{"compound": "Hf4Si3Ge", "space_group": "P2/m", "method": "PBEsol", "DOS within ~0.2 eV of EF [states/eV per atom]": 0.451}
{"compound": "L12 Cu3Au", "space_group": "Pm-3m", "method": "LDA", "DOS within ~0.2 eV of EF [states/eV per atom]": 0.272, "average vF [10⁵ m/s]": 9.025}
{"compound": "C15 HfZn2", "method": "PBE", "DOS within ~0.2 eV of EF [states/eV per atom]": 1.110}
{"compound": "CoAlCu2", "space_group": "P4mm", "system": "on the lattice of CoNiCu2", "method": "SCAN", "DOS within ~0.2 eV of EF [states/eV per atom]": 0.321, "spin polarization near the Fermi level [%]": -15.81, "maximum local spin moment [μ_B]": 1.196}
{"compound": "Si3C2Sn", "space_group": "P3m1", "system": "at 4 GPa", "method": "LAK", "DOS within ~0.2 eV of EF [states/eV per atom]": 0.262}
{"compound": "InAlSe2Te", "space_group": "Cm", "method": "LDA", "DOS within ~0.2 eV of EF [states/eV per atom]": 0.155}
{"compound": "half-Heusler MgAuSn", "space_group": "F-43m", "system": "at 6 GPa", "method": "PBE", "DOS within ~0.2 eV of EF [states/eV per atom]": 0.331, "average vF [10⁵ m/s]": 10.30, "intraband plasma frequency ωp (isotropic average) [eV]": 6.816, "ρ0λ averaged over transport directions [10⁻¹⁶ Ω m²]": 11.70}
{"compound": "SnSi3C2Ge2", "space_group": "Pm", "system": "+2.4% shear strain between [001] and [010]", "method": "PBEsol", "remark": "doubtful: the k-mesh, or the interpolation on it, may be too coarse", "DOS within ~0.2 eV of EF [states/eV per atom]": 0.244}
{"compound": "Ca-Bi compound CaBi3", "space_group": "Pm-3m", "method": "r2SCAN+D3(BJ)", "remark": "doubtful", "DOS within ~0.2 eV of EF [states/eV per atom]": 0.446, "average vF [10⁵ m/s]": 10.12}
{"compound": "LaInNi2O6", "space_group": "R3", "method": "r2SCAN", "DOS within ~0.2 eV of EF [states/eV per atom]": 0.096, "spin polarization near the Fermi level [%]": 100, "maximum local spin moment [μ_B]": 1.033}
{"compound": "W-Ir-Pt compound W2IrPt", "space_group": "Pmm2", "method": "PBEsol", "DOS within ~0.2 eV of EF [states/eV per atom]": 0.513, "average vF [10⁵ m/s]": 5.151}
{"compound": "Ge2Si2C", "space_group": "R3m", "system": "-3% biaxial strain in the (0001) plane, other dimensions held", "method": "PBEsol", "DOS within ~0.2 eV of EF [states/eV per atom]": 0.206, "half-trace of the in-plane stress tensor (compression negative) [GPa]": -6.577}
{"compound": "Sb", "space_group": "Fm-3m", "method": "LDA+SOC", "DOS within ~0.2 eV of EF [states/eV per atom]": 0.708, "average vF [10⁵ m/s]": 13.02}
{"compound": "MnFePtNi", "space_group": "P4mm", "method": "PBEsol", "DOS within ~0.2 eV of EF [states/eV per atom]": 0.806, "average vF [10⁵ m/s]": 3.474, "spin polarization near the Fermi level [%]": -28.77, "maximum local spin moment [μ_B]": 3.265}
{"compound": "TiMo6Al", "space_group": "Pm-3", "system": "+3% uniaxial strain along [111]", "method": "PBE", "DOS within ~0.2 eV of EF [states/eV per atom]": 0.715, "strain energy [meV per atom]": 7.991, "stress along the uniaxial loading direction (positive for tension) [GPa]": 5.667}
{"compound": "HfZr2CN2", "space_group": "I4mm", "system": "+1.6% biaxial strain in the (001) plane", "method": "r2SCAN", "DOS within ~0.2 eV of EF [states/eV per atom]": 0.265}
{"compound": "CuFeSeTe", "space_group": "Pmm2", "system": "on the lattice of MnFeSeTe", "method": "rev-vdW-DF2", "DOS within ~0.2 eV of EF [states/eV per atom]": 0.705, "average vF [10⁵ m/s]": 2.858, "spin polarization near the Fermi level [%]": -6.17, "maximum local spin moment [μ_B]": 2.284}
{"compound": "Na-Ga compound NaGa4", "space_group": "I4/mmm", "system": "+0.5% uniaxial strain along [001]", "method": "PBEsol", "DOS within ~0.2 eV of EF [states/eV per atom]": 0.207, "strain energy [meV per atom]": 0.203, "stress along the uniaxial loading direction (positive for tension) [GPa]": 0.553}
{"compound": "TaReS2Se2", "space_group": "R3m", "method": "LAK", "DOS within ~0.2 eV of EF [states/eV per atom]": 0.622}
{"compound": "TiHfCSi", "space_group": "R3m", "system": "at 6 GPa", "method": "LAK", "DOS within ~0.2 eV of EF [states/eV per atom]": 0.346, "average vF [10⁵ m/s]": 5.588}
{"compound": "samarium monosulphide", "space_group": "Fm-3m", "method": "PBEsol", "DOS within ~0.2 eV of EF [states/eV per atom]": 4.018, "average vF [10⁵ m/s]": 0.528, "spin polarization near the Fermi level [%]": 95.68, "maximum local spin moment [μ_B]": 5.465}
{"compound": "LiCoAs", "space_group": "P4/nmm", "method": "PBEsol", "DOS within ~0.2 eV of EF [states/eV per atom]": 0.734}
{"compound": "Mo-Fe-Sn compound Mo3Fe3Sn2", "space_group": "Amm2", "system": "+2.4% uniaxial strain along [001], other dimensions held", "method": "PBE", "DOS within ~0.2 eV of EF [states/eV per atom]": 0.605, "spin polarization near the Fermi level [%]": 7.64, "maximum local spin moment [μ_B]": 2.513}
{"compound": "Ag-Al compound AgAl", "space_group": "P-6m2", "system": "+1.6% biaxial strain in the (0001) plane", "method": "LDA+SOC", "DOS within ~0.2 eV of EF [states/eV per atom]": 0.259, "average vF [10⁵ m/s]": 9.663}
{"compound": "CsCl-type nickel monoaluminide", "method": "LDA", "DOS within ~0.2 eV of EF [states/eV per atom]": 0.421, "average vF [10⁵ m/s]": 7.349}
{"compound": "Ni6Si2Ge", "space_group": "P-6", "system": "on the lattice of Pd6Si2Ge", "method": "PBE", "DOS within ~0.2 eV of EF [states/eV per atom]": 0.378}
{"compound": "YScV2O6", "space_group": "P-3m1", "system": "spins ferromagnetic", "method": "r2SCAN", "DOS within ~0.2 eV of EF [states/eV per atom]": 0.292, "spin polarization near the Fermi level [%]": 93.64, "maximum local spin moment [μ_B]": 1.865}
{"compound": "NaCl-type indium(III) arsenide", "method": "r2SCAN", "DOS within ~0.2 eV of EF [states/eV per atom]": 0.538, "average vF [10⁵ m/s]": 7.888, "Voigt–Reuss–Hill shear modulus [GPa]": 32.51, "VRH Young's modulus [GPa]": 84.83, "relative energy vs. the wurtzite polymorph [meV per atom]": 232.2, "experiment": "InAs (F-43m): shear modulus = 28 GPa, Young's modulus = 74 GPa"}
{"compound": "Ag2YTe2F", "space_group": "Cmmm", "system": "on the lattice of Na2YTe2F", "method": "MS2", "DOS within ~0.2 eV of EF [states/eV per atom]": 0.175}
{"compound": "TiNbRu4IrAl3", "space_group": "Amm2", "system": "-2.25% biaxial strain in the (100) plane", "method": "vdW-DF-cx", "remark": "doubtful", "DOS within ~0.2 eV of EF [states/eV per atom]": 0.394}
{"compound": "Co-Ni-Al compound Co2Ni2Al3", "space_group": "R-3m", "system": "-1.2% biaxial strain in the (0001) plane", "method": "PW91", "DOS within ~0.2 eV of EF [states/eV per atom]": 1.071, "spin polarization near the Fermi level [%]": -45.80, "maximum local spin moment [μ_B]": 1.172}
{"compound": "V3GeSe8", "system": "atomically thin sheet, +1.2% biaxial strain in its plane", "method": "PBE", "remark": "doubtful", "DOS within ~0.2 eV of EF [states/eV per atom]": 0.536, "spin polarization near the Fermi level [%]": 14.62}